Computed values

r2SCAN0 gives Cs2HgSn3Se8 [P212121] a formation energy from the elements of -0.78 eV/atom.

PBE gives kagome Bi₅Ti₃Cs an elastic modulus C33 of 15.5 GPa, an elastic modulus C44 of 7.0 GPa and an elastic modulus C66 of 21.4 GPa.